{"compound": "RaMoF6", "space_group": "R-3m", "system": "biaxially strained by +2% in the (11-20) plane, cell otherwise fixed", "method": "DFT (PBEsol)", "largest spin moment on one atom [μB]": 1.678, "energy relative to the unstrained cell [meV/atom]": 2.783, "mean in-plane stress, positive in tension [GPa]": 1.973}
{"compound": "C32H22CuN8O4S4", "space_group": "P1", "method": "PBEsol+D3(BJ)", "largest spin moment on one atom [μB]": 0.325}
{"compound": "Lu3FeO6", "space_group": "Cmc2_1", "system": "constrained to the La3FeO6 lattice", "method": "LAK", "largest spin moment on one atom [μB]": 4.012}
{"compound": "Cs2CaMn2Te4", "space_group": "C2/m", "system": "constrained to the Cs2CaCd2Te4 lattice", "method": "r2SCAN meta-GGA", "largest spin moment on one atom [μB]": 4.406}
{"compound": "MgBeMn2Te4", "space_group": "Cm", "system": "ε_[010] = +3%, uniaxial", "method": "r2SCAN50", "largest spin moment on one atom [μB]": 4.660}
{"compound": "Ni2V2O7", "space_group": "C2/c", "system": "on the lattice of Zn2V2O7", "method": "HSE06 hybrid DFT", "largest spin moment on one atom [μB]": 1.739}
{"compound": "ReTe2Cl12", "space_group": "P-1", "system": "ε_[001] = -2.4%, uniaxial", "method": "r2SCAN-L", "largest spin moment on one atom [μB]": 2.215}
{"compound": "Ce6IrO12", "space_group": "R-3", "method": "EV93", "largest spin moment on one atom [μB]": 0.517}
{"compound": "TiMn2Pt", "space_group": "P4/mmm", "system": "spins up-down-up-down", "method": "vdW-DF-cx", "largest spin moment on one atom [μB]": 2.063, "energy relative to the parallel start [meV per Mn atom]": 2.816}
{"compound": "Ca3NiN2O", "space_group": "P4/mmm", "method": "HSE06 hybrid DFT", "remark": "not the ground state", "largest spin moment on one atom [μB]": 1.239}
{"compound": "Sc4Fe3Pd", "space_group": "Cmmm", "method": "r2SCAN meta-GGA", "remark": "doubtful: two programs disagree under PBEsol", "largest spin moment on one atom [μB]": 2.700}
{"compound": "FeS6F2", "space_group": "P-1", "system": "opposite spins on successive (010) layers", "method": "DFT-LDA", "largest spin moment on one atom [μB]": 3.557}
{"compound": "NaNiTl2F6", "space_group": "I4/mmm", "method": "SOGGA", "largest spin moment on one atom [μB]": 0.765}
{"compound": "CdMoF6", "space_group": "R-3", "system": "+0.8% (0001) biaxial strain", "method": "PBEsol0", "largest spin moment on one atom [μB]": 1.289}
{"compound": "NiB2SiO6", "space_group": "R-3", "method": "DFT (PBEsol)", "largest spin moment on one atom [μB]": 1.604}
{"compound": "MoBO4", "space_group": "I-4", "method": "DFT (PBEsol)", "largest spin moment on one atom [μB]": 0.763}
{"compound": "Sc3FeO6", "space_group": "Cmc2_1", "system": "FM state", "method": "MS0", "largest spin moment on one atom [μB]": 3.962}
{"compound": "Ba2Mo3O8", "space_group": "C2/m", "method": "HSE06 hybrid DFT", "largest spin moment on one atom [μB]": 1.874}
{"compound": "Hf3TaMn4", "space_group": "P4/mmm", "method": "AM05", "remark": "doubtful: the run may have ended in a false, metastable or unconverged electronic or spin state", "largest spin moment on one atom [μB]": 0.022}
{"compound": "HgVF5", "space_group": "C2/c", "method": "r2SCAN meta-GGA", "largest spin moment on one atom [μB]": 1.840}
{"compound": "NiBi2O6", "space_group": "P4_2/mnm", "system": "opposite spins on successive (001) layers", "method": "HSE06 hybrid DFT", "largest spin moment on one atom [μB]": 1.702}
{"compound": "ScCoC", "space_group": "P42/mmc", "system": "spins alternating (100) planes", "method": "WC", "remark": "doubtful", "largest spin moment on one atom [μB]": 0.607}
{"compound": "Ra2LaOsO6", "space_group": "Fm-3m", "method": "r2SCAN meta-GGA", "largest spin moment on one atom [μB]": 2.141, "median energy of the optical transitions [eV]": 7.548}
{"compound": "V4Cd5O12", "space_group": "C2/c", "method": "r2SCAN meta-GGA", "largest spin moment on one atom [μB]": 1.592}